Al$_3$Ga$_2$InAs$_6$ (space group P3m1), under biaxial strain of +4.5% in the (0001) plane
functional: HSE06
frequency of the lowest Γ-point optical mode (negative values denote imaginary frequencies): 36.92 cm-1